[r2SCAN+rVV10] Zn/W co-substituted wurtzite AlN with cation-site fractions of 6.25% Zn and 2.08% W, unstressed, disorder represented by a single Al44Zn3WN48 quasirandom cell: vL along c at constant D = 10.13 km s⁻¹
[HSE06] wurtzite Al0.67Sc0.33N with In on 4.17% of the cation sites, stress-free, one quasi-random Al30Sc16In2N48 cell: vL along c at constant D = 8.51 km s⁻¹